{"formula": "bare WC(0001), ending in W", "case": "ordered monolayer of the thiol C6H6S (R-SH → RS* + ½ H2, R = phenyl), 3.9 molecules per nm², 2 per cell", "xc": "BEEF-vdW on rev-vdW-DF2 geometries", "remark": "this kind of calculation missed its lab check; such changes were mostly too negative; a ring has leant over, and binds through its carbons", "change in work function after coating (Δφ) [eV]": -1.85}
{"formula": "polar o-Hf0.5Zr0.5O2 with 12.5% of the cations replaced by Al and 3.12% of the O sites left vacant as compensation", "case": "epitaxially strained to the (111) plane of the polar phase at 0% biaxial strain, in its own lowest-energy orientation, single Hf14Zr14Al4O62 SQS", "xc": "PBEsol", "remark": "not checked against measurements; the best-oriented polar phase is strongly distorted", "min(apc, bpc, cpc) [Å]": 4.988, "median of the three pseudocubic lattice parameters [Å]": 5.031, "maximum pseudocubic lattice parameter [Å]": 5.216}
{"formula": "adsorption structure of SnCl4 on unterminated cubic TaN(100), distorted", "case": "molecularly adsorbed at 0.65 per nm²", "xc": "r2SCAN+rVV10", "remark": "partly dissociated, with a bond stretched by over 18%; the thin slab distorts; the surface is metastable, as it has a lower form; at best metastable, as a reacted form is lower in r2SCAN+rVV10", "shortest bond from adsorbate Cl to surface Ta [Å]": 2.50, "shortest bond from adsorbate Sn to surface N [Å]": 2.23, "largest change in Sn-Cl bond length on adsorption [Å]": 0.465}
{"formula": "gas-phase oxidative addition MoHCp(CO)2 + CH3OH → MoH2(CH3O)Cp(CO)2", "xc": "PW6B95-D3(BJ)//ωB97X-D3(BJ)", "remark": "the same calculation in ωB97M-V missed its lab check on transition metals' reaction enthalpies; a species has a lower, rearranged form", "reaction enthalpy ΔHr (298 K) [kJ/mol]": -39.9}
{"formula": "S substituting for one Si atom at a depth of 0.4 Å in Sc-terminated ScSi(010)", "case": "c < a < b setting, S moves off the lattice site on relaxation", "xc": "rev-vdW-DF2", "remark": "this method missed its lab check on pure metals; reference state: run without spin, though it may be magnetic", "seg. energy (ref. like site at depth 5.4 Å, negative favors this site) [eV]": -1.17}
{"formula": "surface reaction CH2CH(ads) → C2H2(ads) + H(ads) on RhAl(110) (Al/Rh termination, Al precoverage 15.8 nm⁻²)", "case": "1.01 nm² surface supercell", "xc": "rev-vdW-DF2", "remark": "this method missed its lab check on clean surfaces' barriers", "transition-state energy relative to that on the clean surface, both referenced to the gas phase [eV]": 0.39}
{"formula": "reaction Ni(iPr-dad)2(g) + 9 HCHO(g) → Ni(s) + 7 CH3CCH(g) + 4 HCN(g) + 9 H2O(g)", "case": "iPr-dad: 1,4-diisopropyl-1,4-diazabutadiene", "xc": "r2SCAN+rVV10//rev-vdW-DF2", "remark": "this method missed its lab check, putting depositions too far uphill", "reaction energy without zero-point or thermal corrections [eV]": 10.13, "Gibbs reaction energy at 200 °C, all gases at 1 bar each [eV]": 1.41, "Gibbs reaction energy at 300 °C, all gases at 1 bar each [eV]": -0.28, "Gibbs reaction energy at 400 °C, all gases at 1 bar each [eV]": -1.97}
{"formula": "α-cristobalite SiO2(101) with OSi(CH3)3 and OH surface densities of 2.4 and 2.4 nm⁻², respectively", "case": "band of the symmetric Si-C stretch of CH3 bonded to Si (mixed with the symmetric Si-O stretch of O bonded to two Si; 4 modes per cell), 1.6 nm² supercell", "xc": "rev-vdW-DF2", "remark": "such values missed their lab check in r2SCAN+rVV10; one of several forms of this termination; less sure, as it couples to atoms that were held", "intensity-weighted centroid of the harmonic frequencies [cm⁻¹]": 582}
{"formula": "Ge", "case": "N(Ge)–Sn(Ge) pair, at the measured lattice, charge -1, Cs symmetry, atom: the defect's N, with 2 Ge and 1 Sn as neighbours", "xc": "r²SCAN", "remark": "the structure may be metastable in r2SCAN", "largest wavenumber from the one-atom partial Hessian (rest of the lattice frozen) [cm⁻¹]": 601, "ν̃_E (intermediate-stiffness axis, all other atoms fixed) [cm⁻¹]": 523, "single-atom vibrational frequency in the softest direction with all other atoms frozen [cm⁻¹]": 176}
{"formula": "CoCp2 adsorbed on Si(100)-(2×1), with one F on each dimer atom", "case": "molecularly adsorbed at 0.85 per nm²", "xc": "rev-vdW-DF2//r2SCAN+rVV10", "remark": "not checked against measurements; the gap nearly closes, so it's sensitive to the cell and method", "electronic adsorption energy ΔE_ads, exothermic negative [eV]": -1.19}
{"formula": "gas-phase proton-transfer reaction WF5I + HI → WF4I2 + HF", "xc": "CCSD(T)//ωB97X-D3(BJ)", "remark": "the same calculation in ωB97M-V missed its lab check on activation energies; part of the path wasn't followed, so the barrier may be higher; its basis overbinds saddles with such heavy atoms, so the barrier is probably too low", "enthalpic barrier at 298 K from infinitely separated reactants along the singlet reaction path [kJ/mol]": 102.5}
{"formula": "surface reaction RuCl4* → RuCl3* + Cl* on aluminum-terminated RuAl(100) precovered with 2.8 CH3CH(CH2)CH3/nm²", "case": "1.07 nm² surface supercell", "xc": "harmonic transition-state theory on RPBE//rev-vdW-DF2", "remark": "the layer rearranges into a higher form than its reference, and a lower one may exist; may be too fast, as any rise to the separated fragments isn't counted", "base-10 logarithm of the forward reaction rate constant in s⁻¹ at 200 °C": 9.1, "base-10 logarithm of the forward reaction rate constant in s⁻¹ at 300 °C": 9.8, "base-10 logarithm of the forward reaction rate constant in s⁻¹ at 400 °C": 10.2}
{"formula": "hydroxylated m-ZrO2(001), bridging OH 7.5 nm⁻²", "case": "etch step *Zr + *OH + HF(g) + HF(g) → *Zr-F + HF(g) + H2O(g) (HF turning OH into H2O, with a second HF as the proton's relay), 1.07 nm² supercell", "xc": "r2SCAN+rVV10", "remark": "not checked against measurements; a better way to the gas may need less; no saddle was found; the barrier from the intact adsorbed state is unknown", "overall Ea (max. rise from any state to a later one, incl. desorption) [eV]": 2.04}
{"formula": "α-Al2O3", "case": "vanadium on the aluminum site, global-minimum configuration found for each charge state", "xc": "r²SCAN", "remark": "not checked against measurements", "(+/0) donor level above the valence band [eV]": 2.24, "rate of change with pressure of ET − EV for the (+1/0) level [meV/GPa]": 7, "pressure coefficient of the (+1/0) transition level relative to the conduction band, as depth below the CBM [meV/GPa]": 43}
{"formula": "HfZrO4", "sg": "Pc, No. 7", "case": "S(O), O site, 2 Hf + 1 Zr neighbours at a mean 2.11 Å, net moment 1 μB at charge +3 and 0 μB at charge +2, metastable form at charge +3", "xc": "HISS + one-dimensional multiphonon theory with HSE06 coupling", "remark": "one charge is never the lowest (negative U); the host also self-traps holes; such values missed their lab check badly, and real capture can be far faster", "direct NMP hole capture cross section, 300 K, charge state +2 [cm²]": 1.8e-18}
{"formula": "the reaction N2H4* → NH2NH* + H* on Ir(100)", "xc": "rev-vdW-DF2", "remark": "this method missed its lab check", "activation energy from the adsorbed reactant [eV]": 0.66, "transition-state energy referenced to the vapor-phase reactant [eV]": -1.30}